formula & symmetry & system & theory & remark & bandgap at the r2SCAN peak stress [eV] \\
\hline
Si (elemental silicon) & Fd3̄m & uniaxial strain ε_zz, z ⊥ (100), ε_xx = ε_yy = ε_xy = 0 & HSE06 on r²SCAN geometries & on a coarse k-mesh that may miss the band edges & 0.00 \\